First-principles data

Formula  Symmetry  Functional  ρ(300 K) [uOhm cm]
NbMoSi4  No. 12  DFT-PBEsol  16.7